Simulation summary

## tetragonal TaV2Ga in P4/mmm, tetragonal
r2SCAN meta-GGA results
absorption of a small sphere in water (400 to 700 nm): 9.9 μm²/μm³
absorption of a small sphere in water (700 to 1350 nm): 3.3 μm²/μm³

## tetragonal SmOs4B4 in P42/n, tetragonal
r2SCAN meta-GGA results
absorption of a small sphere in water (400 to 700 nm): 8.7 μm²/μm³
absorption of a small sphere in water (700 to 1350 nm): 3.5 μm²/μm³

## tetragonal Ba2Rh4InSn3 in P-4m2, tetragonal
r2SCAN meta-GGA results
absorption of a small sphere in water (400 to 700 nm): 26 μm²/μm³
absorption of a small sphere in water (700 to 1350 nm): 6.4 μm²/μm³

## cubic YCuZnAl in F-43m, cubic
r2SCAN meta-GGA results
absorption of a small sphere in water (400 to 700 nm): 13 μm²/μm³
absorption of a small sphere in water (700 to 1350 nm): 7.5 μm²/μm³

## tetragonal CrMnFe in I4mm, tetragonal
r2SCAN meta-GGA results
absorption of a small sphere in water (400 to 700 nm): 10 μm²/μm³
absorption of a small sphere in water (700 to 1350 nm): 3.5 μm²/μm³

## Y2Pt9Ge in P4/mmm
r2SCAN meta-GGA results
absorption of a small sphere in water (400 to 700 nm): 9.6 μm²/μm³
absorption of a small sphere in water (700 to 1350 nm): 4.1 μm²/μm³

## tetragonal YTi2Ga4 in I4/mmm, tetragonal
r2SCAN meta-GGA results
absorption of a small sphere in water (400 to 700 nm): 14 μm²/μm³
absorption of a small sphere in water (700 to 1350 nm): 5.4 μm²/μm³

## orthorhombic Au5In in Cmmm, orthorhombic
r2SCAN meta-GGA results
absorption of a small sphere in water (400 to 700 nm): 26 μm²/μm³
absorption of a small sphere in water (700 to 1350 nm): 1.7 μm²/μm³

## B2 MnZn in Pm-3m, cubic
r2SCAN meta-GGA results
absorption of a small sphere in water (400 to 700 nm): 16 μm²/μm³
absorption of a small sphere in water (700 to 1350 nm): 5.4 μm²/μm³

## orthorhombic YInSn in Cmcm, orthorhombic
r2SCAN meta-GGA results
absorption of a small sphere in water (400 to 700 nm): 16 μm²/μm³
absorption of a small sphere in water (700 to 1350 nm): 4.9 μm²/μm³

## Sc4NiIr2Zn in R-3m
r2SCAN meta-GGA results
absorption of a small sphere in water (400 to 700 nm): 19 μm²/μm³
absorption of a small sphere in water (700 to 1350 nm): 7.3 μm²/μm³

## rhombohedral AgZnIn2 in R-3m, rhombohedral
r2SCAN meta-GGA results
absorption of a small sphere in water (400 to 700 nm): 6.4 μm²/μm³
absorption of a small sphere in water (700 to 1350 nm): 2.0 μm²/μm³

## monoclinic CaZnBi in C2/m, monoclinic
r2SCAN+rVV10 results
absorption of a small sphere in water (400 to 700 nm): 8.4 μm²/μm³
absorption of a small sphere in water (700 to 1350 nm): 1.9 μm²/μm³

## cubic V3Fe in Pm-3n, cubic
r2SCAN meta-GGA results
absorption of a small sphere in water (400 to 700 nm): 10 μm²/μm³
absorption of a small sphere in water (700 to 1350 nm): 2.5 μm²/μm³

## monoclinic Ca3Cu2Zn4 in C2/m, monoclinic
r2SCAN meta-GGA results
absorption of a small sphere in water (400 to 700 nm): 29 μm²/μm³
absorption of a small sphere in water (700 to 1350 nm): 4.4 μm²/μm³

## orthorhombic Sc6CuC4 in Cmcm, orthorhombic
r2SCAN meta-GGA results
absorption of a small sphere in water (400 to 700 nm): 18 μm²/μm³
absorption of a small sphere in water (700 to 1350 nm): 5.6 μm²/μm³

## trigonal CeCuAsH in P-3m1, trigonal
r2SCAN meta-GGA results
absorption of a small sphere in water (400 to 700 nm): 12 μm²/μm³
absorption of a small sphere in water (700 to 1350 nm): 2.6 μm²/μm³

## orthorhombic La3Cu3Ga8 in Immm, orthorhombic
r2SCAN meta-GGA results
absorption of a small sphere in water (400 to 700 nm): 12 μm²/μm³
absorption of a small sphere in water (700 to 1350 nm): 3.4 μm²/μm³

## trigonal Y3ScAl8 in P3m1, trigonal
r2SCAN meta-GGA results
absorption of a small sphere in water (400 to 700 nm): 12 μm²/μm³
absorption of a small sphere in water (700 to 1350 nm): 5.1 μm²/μm³

## orthorhombic La2Pd2Si in Immm, orthorhombic
r2SCAN meta-GGA results
absorption of a small sphere in water (400 to 700 nm): 16 μm²/μm³
absorption of a small sphere in water (700 to 1350 nm): 5.1 μm²/μm³

## rhombohedral Hf4C3P in R-3m, rhombohedral
r2SCAN meta-GGA results
absorption of a small sphere in water (400 to 700 nm): 14 μm²/μm³
absorption of a small sphere in water (700 to 1350 nm): 6.7 μm²/μm³

## Ca2Cu4SnGe3 in P-4m2
r2SCAN meta-GGA results
absorption of a small sphere in water (400 to 700 nm): 24 μm²/μm³
absorption of a small sphere in water (700 to 1350 nm): 5.5 μm²/μm³

## monoclinic Sr3Sn2N2 in P21/m, monoclinic
r2SCAN+rVV10 results
absorption of a small sphere in water (400 to 700 nm): 13 μm²/μm³
absorption of a small sphere in water (700 to 1350 nm): 8.3 μm²/μm³

## B20 PtAl
r2SCAN meta-GGA results
absorption of a small sphere in water (400 to 700 nm): 13 μm²/μm³
absorption of a small sphere in water (700 to 1350 nm): 2.9 μm²/μm³